Q: What does PBEsol give for N migration by the interstitial mechanism in Mo in Im-3m (path: the lowest for long-range travel)?
A: The migration barrier is 0.78 eV.

Task: estimate the scalar-relativistic r2SCAN result for the Br + Mo system (two neutral atoms in free space) (lowest-lying state found, measured from the free-atom dissociation limit) (remark: not checked against measurements).
Answer: interaction energy (0.7 Å apart) 702.6 eV, interaction energy (0.8 Å apart) 437.9 eV, interaction energy (0.9 Å apart) 281.1 eV, interaction energy (1 Å apart) 182.4 eV, interaction energy (1.1 Å apart) 118.6 eV and interaction energy (1.2 Å apart) 77.47 eV

Task: estimate the r²SCAN result for hydrogen interstitial in low-density a-InGaZnO4 with a density of 5.24 g cm⁻³ (charge: -1, H–Ga bond: 1.56 Å, nearest O to H: 2.81 Å) (remark: a learned potential made the glass; this method's wavenumbers just missed their lab check).
Answer: highest harmonic wavenumber of H 1919 cm-1 and Bader charge of H -0.39 e

Task: estimate the r²SCAN result for Zn substituting for Al in aluminium nitride (AlN) (N↑ − N↓ equivalent to 1 μB at q = 0 and 0 μB at q = -1) (remark: such values missed their lab check).
Answer: relaxation energy (charge 0, from the geometry of charge -1) 0.41 eV, Huang Rhys factor (charge 0, from the geometry of charge -1) 6.9, effective phonon energy (charge 0, along the 0/-1 configuration coordinate) 41 meV, relaxation energy (charge -1, from the geometry of charge 0) 0.52 eV, Huang Rhys factor (charge -1, from the geometry of charge 0) 8.3 and effective phonon energy (charge -1, along the 0/-1 configuration coordinate) 49 meV

Q: What does r2SCAN+rVV10 give for the reaction SiH2Cl2(g) + H* → SiHCl2* + H2(g) (exchange with a surface group; the two bonds swap partners) at a surface Ge atom on Ge(110) surface covered with adsorbed hydrogen (1.36 nm² supercell)?
A: The length of the new Si-Ge bond in the product is 2.40 Å.

Task: estimate the rev-vdW-DF2 on r2SCAN+rVV10 geometries result for the reaction Hf-O + CH3OH → Hf-OCH3 + H-O of one molecule with one Hf-O bond in amorphous HfO2 (at one 2.17 Å bond picked as typical, with the attacked Hf bonded to 7 O, and the leaving O to 4 Hf at angles of 101°, 106° and 130° to the bond) (remark: barely checked against measurements; a learned potential made the glass; other bonds change too; probably about 0.2 eV too low, to judge by coupled cluster on molecules; the search is unsure in glasses with a metal; the attacked bond doesn't fully break; a higher saddle may lie on the way).
Answer: activation barrier (from the molecule's lowest state beside the bond) 0.95 eV

Q: What does RPBE on rescaled r2SCAN geometries give for O trapped at a vacancy in metallic silver (Ag) in Fm-3m, #225 (remark: not checked against measurements)?
A: The log10 of the vacancies per host atom needed to trap half of the O (100 °C) is -5.5, the log10 of the vacancies per host atom needed to trap half of the O (400 °C) is -3.6 and the log10 of the vacancies per host atom needed to trap half of the O (800 °C) is -2.8.

Q: What does detailed balance with unit sticking on optB88-vdW//rev-vdW-DF2 give for C2H6 adsorbed on Si-terminated NbSi2(10-12) (remark: the same calculation in rev-vdW-DF2 missed its lab check on binding energies)?
A: The log10 of the desorption rate constant in s⁻¹ (200 °C) is 11.2, the log10 of the desorption rate constant in s⁻¹ (300 °C) is 11.5 and the log10 of the desorption rate constant in s⁻¹ (400 °C) is 11.8.

Q: What does HSE06-D3(BJ)//r2SCAN+rVV10 give for the reaction C (second layer) + Si (top layer) → C (top layer) + Si (second layer) (direct exchange between the top two layers; the two bonded atoms swap places directly, with no adatom or vacancy to help) on Cl/Si(001)-(2×1) with ε∥ = +3.0% (2.51 nm² supercell) (remark: not checked against measurements)?
A: The activation barrier is 2.50 eV and the reverse barrier (from an intermediate) is 1.33 eV.

Task: estimate the r2SCAN+rVV10 result for tetragonal (P42/nmc) ZrO2 doped with 12.5 cation% Si clustered on neighboring cation sites (no external stress, supercell composition Zr28Si4O64) (remark: not checked against measurements; the tetragonal cell is distorted, and is tetragonal only on average).
Answer: mean optical permittivity 4.89

Task: estimate the RPBE on r2SCAN+rVV10 geometries result for a short-circuited Mo(110)/Hf0.5Zr0.5O2(001)/Mo(110) capacitor with a polar Pca2_1 film (8 cation planes thick, ordered alloy, bcc Mo strained to fit the film, abrupt single-domain model, polarization counted from cubic fluorite, with 1/2 O removed and 1/2 F added for each outermost cation at its top interface, polarized toward the top interface) (remark: not checked against measurements; includes any change in the interface's reconstruction).
Answer: energy change from the stoichiometric interface (relative to O2 and F2 at 0 K, uncorrected) 0.15 eV per O replaced

Q: What does optB88-vdW//r2SCAN+rVV10 give for the reaction Mo(cht)(CO)3 → Mo(cht)(CO)2* + CO (Mo(cht)(CO)3 = tricarbonyl(cycloheptatriene)molybdenum) at a full inhibitor layer of aniline (bound by aniline + OH* → C6H6N* + H2O; 4.5 per nm²) on amorphous Al2O3 with 7.2 OH/nm² (surface cell area 1.11 nm²) (remark: not checked against measurements; a structure isn't fully relaxed; from a constrained structure, not a true saddle; one patch of a glass that a learned potential made; other bonds change too; the slab has a lower form)?
A: The transition-state energy (relative to the separated reactants) is 8.15 eV, the activation barrier (from the adsorbed state) is 8.89 eV and the shift of the transition-state energy by the inhibitor (inhibited less uninhibited surface, each at its best site) is 8.00 eV.